DFT results

## AlAs, C on the As site (C_As)
DD-RSH-CAM results
C–Al nearest-neighbour bond length for charge -1: 2.03 Å
C dopant offset from the lattice site at q = -1: 0.01 Å

## monoclinic ordered Ga0.125Al0.875N (space group Cm, No. 8), C on the N site (C_N), ordered alloy, substitution at a 2a site surrounded by 3 aluminum and 1 gallium atoms, on average 1.91 Å away
r2SCAN meta-GGA results
remark: this charge state isn't settled
C–Al nearest-neighbour bond length for charge 0: 1.94 Å
C dopant offset from the lattice site at q = 0: 0.05 Å